| Compound | Case | Theory | Remark | Mean H-O ICOHP (added H bonded to 1 O) [eV] | Mean H-O bond order ICOBI (added H bonded to 1 O) |
|---|---|---|---|---|---|
| restructured clean m-ZrO2(001) after adsorption of 2.8 HCl molecules per nm² | 1.07 nm² surface cell | r2SCAN+rVV10 | a rebuilt layer, which a real surface needn't reach; from a provisional projection | -9.27 | 0.74 |
| initially bare tetragonal SrTiO3(001), TiO2-ended, after adsorbing 0.8 HBr per nm² | 1.21 nm² cell | r2SCAN+rVV10 | from a provisional projection | -9.45 | 0.78 |